DFT results

| Compound | Symmetry | Theory | Remark | Average electron effective mass [m0] |
|---|---|---|---|---|
| Na2MgI4 (sodium magnesium iodide) | Cmmm | r²SCAN | doubtful | 0.35 |
| NaLiHgTe2 (sodium lithium mercury telluride) | I-4m2 | r²SCAN | - | 0.10 |